crystal; space group; case; theory; remark; result
diamond cubic Si; Fd-3m; Al on Si's site next to B on Si's site, charge -1, C3v symmetry, local vibrational mode: the only one, 2-fold degenerate; HSE06 at r²SCAN's lattice; -; harmonic wavenumber for a supercell of 64 lattice sites with single-k-point sampling 643 1/cm
alpha-quartz SiO2; -; defect pair of a C dopant on a Si site and a K interstitial defect, charge +1, C1 symmetry, local vibrational mode: the 2nd highest of 4, in a phonon gap; PBEsol at r²SCAN's lattice; "its lab check passed, but had no case like this; may depend on the cell's size and k-points"; harmonic wavenumber 955 1/cm
β-Si3N4(0001) with NH2 and NH coverages of 6.0 and 6.0 nm⁻²; -; band of the bend of NH bonded to two Si (one mode per cell) at the reacting site before the step N-H* + SiH3(NiPr2) → N-SiH3* + HNiPr2, 1.5 nm² cell; rev-vdW-DF2; such values missed their lab check in r2SCAN+rVV10; harmonic wavenumber 1189 1/cm